Simulation summary

amorphous Ga-Zn oxide (Ga:Zn = 1:1), Ga atom (neighbours O at 1.80, 1.84, 1.84 and 1.85 Å; nearest metal Zn at 2.79 Å; 3.42 Å from the defect) at an O vacancy holding one H (charge 0; as H on metal; the missing O was bonded to 1 Ga and 3 Zn; nearest metals Zn at 1.7 Å, Zn at 2.0 Å, Ga at 2.2 Å, Zn at 2.7 Å and Ga at 3.3 Å) by LAK on r2SCAN geometries (remark: not checked against measurements; a learned potential made the glass; the isotropic part lacks core polarization; this form is never the stable one in HSE06) → Ga-69 isotropic HFCC -38.8 MHz, ⁶⁹Ga hyperfine tensor eigenvalue closest to zero -37.8 MHz, intermediate-magnitude principal value of the ⁶⁹Ga hyperfine tensor -38.3 MHz, gallium-69 principal hyperfine parameter A of largest magnitude -40.3 MHz
a-InGaZnO4 at a low density of 5.24 g/cm³, Ga atom (neighbours O at 1.85, 1.86 and 1.87 Å; nearest metal Ga at 2.95 Å; 1.8 Å from the defect) with the most spin in its sphere at an O vacancy (charge +1; the missing O was bonded to 1 Ga and 3 Zn; nearest metals Ga at 1.8 Å, Zn at 2.5 Å, Zn at 2.5 Å, Zn at 2.7 Å and Zn at 3.7 Å) by LAK on r2SCAN geometries (remark: not checked against measurements; a learned potential made the glass; the isotropic part lacks core polarization; this form is never the stable one in HSE06) → Ga-69 isotropic HFCC 2653 MHz, ⁶⁹Ga hyperfine tensor eigenvalue closest to zero 2574 MHz, intermediate-magnitude principal value of the ⁶⁹Ga hyperfine tensor 2575 MHz, gallium-69 principal hyperfine parameter A of largest magnitude 2809 MHz
amorphous-phase Ga2O3, Ga atom (neighbours O at 1.84, 1.85, 1.86 and 1.87 Å; nearest metal Ga at 2.93 Å; 2.75 Å from the defect) at interstitial H (charge 0; as H on metal; nearest metals Ga at 1.8 Å, Ga at 2.3 Å, Ga at 2.7 Å, Ga at 3.0 Å and Ga at 3.0 Å) by r²SCAN (remark: a learned potential made the glass; this method's Ga and In couplings were 30 to 70% too small in two measured radicals; the isotropic part lacks core polarization; this form is never the stable one in HSE06) → Ga-69 isotropic HFCC -50.1 MHz, ⁶⁹Ga hyperfine tensor eigenvalue closest to zero -46.1 MHz, intermediate-magnitude principal value of the ⁶⁹Ga hyperfine tensor -50.6 MHz, gallium-69 principal hyperfine parameter A of largest magnitude -53.5 MHz
amorphous Ga-Zn-O with Ga:Zn = 5:1, Ga atom (neighbours O at 1.82, 1.83, 1.87 and 1.87 Å; nearest metal Ga at 3.05 Å; 4.28 Å from the defect) at an O vacancy holding one H (charge 0; as H on metal; the missing O was bonded to 3 Ga; nearest metals Ga at 1.7 Å, Ga at 2.2 Å, Ga at 2.3 Å, Zn at 3.2 Å and Ga at 3.5 Å) by HSE06 on r2SCAN geometries (remark: not checked against measurements; a learned potential made the glass; this method's Ga and In couplings were 30 to 70% too small in two measured radicals; the isotropic part lacks core polarization; this form is never the stable one in HSE06) → Ga-69 isotropic HFCC 77.9 MHz, ⁶⁹Ga hyperfine tensor eigenvalue closest to zero 75.3 MHz, intermediate-magnitude principal value of the ⁶⁹Ga hyperfine tensor 75.3 MHz, gallium-69 principal hyperfine parameter A of largest magnitude 83.2 MHz
amorphous In-Ga-O with In:Ga = 1:5, Ga atom (neighbours O at 1.82, 1.84 and 1.86 Å; nearest metal Ga at 3.00 Å; 1.66 Å from the defect) with the most spin in its sphere at an O vacancy (charge +1; the missing O was bonded to 1 In and 2 Ga; nearest metals Ga at 1.7 Å, In at 1.9 Å, Ga at 2.3 Å, Ga at 3.2 Å and Ga at 3.4 Å) by LAK on r2SCAN geometries (remark: not checked against measurements; a learned potential made the glass; the isotropic part lacks core polarization; this form is never the stable one in HSE06) → Ga-69 isotropic HFCC 1470 MHz, ⁶⁹Ga hyperfine tensor eigenvalue closest to zero 1400 MHz, intermediate-magnitude principal value of the ⁶⁹Ga hyperfine tensor 1404 MHz, gallium-69 principal hyperfine parameter A of largest magnitude 1606 MHz
amorphous oxide with a metal composition of In:Ga:Zn = 1:3:2, Ga atom (neighbours O at 1.83, 1.85 and 1.90 Å; nearest metal Ga at 3.10 Å; 1.89 Å from the defect) with the most spin in its sphere at an O vacancy (charge +1; the missing O was bonded to 3 Ga; nearest metals Ga at 1.9 Å, Ga at 1.9 Å, Ga at 2.1 Å, Ga at 3.5 Å and Ga at 3.6 Å) by r²SCAN (remark: not checked against measurements; a learned potential made the glass; this method's Ga and In couplings were 30 to 70% too small in two measured radicals; the isotropic part lacks core polarization; this form is never the stable one in HSE06) → Ga-69 isotropic HFCC 2938 MHz, ⁶⁹Ga hyperfine tensor eigenvalue closest to zero 2861 MHz, intermediate-magnitude principal value of the ⁶⁹Ga hyperfine tensor 2862 MHz, gallium-69 principal hyperfine parameter A of largest magnitude 3091 MHz